When a near-interface O vacancy in SiO₂/Si₃N₄ (0.2 Å into the amorphous Si3N4 from interface 1, at a site bonded to 2 Si) is calculated with HSE06 (remark: one site in one model; one charge is only metastable; the glass itself may hold the carrier; the defect moves or rebonds away from this site; this method missed its lab check), the (+1/0) charge transition level above the a-Si₃N₄ VBM is -0.81 eV, the depth of the (+1/0) defect level below the conduction band edge of amorphous Si₃N₄ is 5.25 eV, the (+1/0) charge transition level above the a-SiO₂ VBM is 1.61 eV and the depth of the (+1/0) defect level below the conduction band edge of amorphous SiO₂ is 5.86 eV.